First-principles data

HfTiN(001) surface (C2/m), 9.7-Å-thick slab | r2SCAN | average distance from each atom to its closest neighbor: 2.119 Å | film thickness t from the outermost nuclear positions: 7.478 Å | shortest interatomic distance: 2.050 Å
L12 TiAl3 (Pm-3m) | BLYP | N(E) within ~0.4 eV of EF: 0.548 states/eV per atom
TaW₈ (I4/mmm) | EAM (force field) | shear modulus (VRH average): 145.1 GPa | VRH-averaged elastic modulus E: 373.6 GPa | c11: 474.9 GPa | c12: 203.5 GPa | c13: 201.4 GPa | c33: 476.7 GPa
Mg2In7 (P-31m), (10-11) surface, 8.4 Å film | HSE06 (remark: doubtful: it includes the strain energy of another functional's geometry) | surface energy σ: 0.38 J m-2
Zn₃Se₂Te (P3m1), neutral Cu interstitial (Cuᵢ), 24-site supercell, all Δμ = 0 relative to the elemental phases | PBEsol | energy of formation: 2.16 eV
Cr3Ta2NbC6 (P3m1), Si substituting for C (site 5 of 6), 1 in 24 | r2SCAN (remark: doubtful) | substitution energy E_sub: 1.89 eV
CdBiS2Cl (C2/m), (100) surface, 12.7 Å film | HSE06 | calculated minimum direct band gap: 1.627 eV
ordered ScPt₂Si₀.₅Ge₀.₅ (Amm2) | PET-OMAD-S (machine-learned potential) | shear modulus (VRH average): 72.37 GPa | VRH-averaged elastic modulus E: 190.7 GPa | highest zone-center phonon frequency of the computed cell: 381.8 cm-1 | alloy formation enthalpy from the Cmcm parent compounds ScPt₂Si and ScPt₂Ge: 1.921 meV per atom | Voigt-Reuss-Hill Poisson ratio ν_VRH: 0.318 | speed of sound (longitudinal, polycrystalline): 4.630 km/s